{"compound": "(1 1 0)-oriented MgGeP2 surface", "space_group": "I-42d, #122", "system": "8.2 Å film", "method": "SCAN", "remark": "doubtful: it includes the strain energy of another functional's geometry", "specific surface energy [J/m²]": 0.84}
{"compound": "TaWS2Se2", "space_group": "P-6m2, #187", "system": "neutral missing S atom (v(S)), 24-atom cell", "method": "PBE+D3(BJ)", "mean outward displacement of first-shell atoms from the defect site [angstrom]": -0.025, "maximum host-atom displacement [angstrom]": 0.036}
{"compound": "(1 0 0)-oriented B31 RhGe surface", "system": "5.7 Å film", "method": "PBE", "mean nearest-neighbour distance [angstrom]": 2.444, "height difference between the highest and lowest nuclei in the film [angstrom]": 4.899, "shortest interatomic contact [angstrom]": 2.433}
{"compound": "Pt2GeSi", "space_group": "P2_1/m, #11", "method": "PET-OMat-S (machine-learned potential)", "G_VRH [GPa]": 50.21, "Young's modulus (Voigt–Reuss–Hill average) [GPa]": 135.9, "maximum zone-centre phonon frequency ω_max of the modelled cell [cm^-1]": 375.1}
{"compound": "InGa2Al2As5", "space_group": "I-4m2, #119", "method": "PET-OMAD-S (machine-learned potential)", "lowest ω_opt(Γ) (< 0 if imaginary) [cm^-1]": 47.39}
{"compound": "zircon ThGeO4", "method": "MACE-MPA-0 (machine-learned potential)", "elastic tensor component C44 [GPa]": 50.05, "Poisson's ratio from the Hill-averaged bulk and shear moduli": 0.337, "polycrystalline longitudinal elastic wave velocity vl [km s⁻¹]": 5.638, "S-wave velocity of the polycrystalline material [km s⁻¹]": 2.798, "θD^el [K]": 382.1}
{"compound": "SnSi2Ge3", "space_group": "P3m1, #156", "method": "PBEsol", "unit-cell edge length a [angstrom]": 4.055, "unit-cell edge length c [angstrom]": 9.969}
{"compound": "Mg2CdZnO4", "space_group": "P3m1, #156", "method": "HSE06+D4", "calculated largest energy gap near the Fermi level [eV]": 2.469, "calculated energy separation between the highest filled and lowest empty states [eV]": 2.469}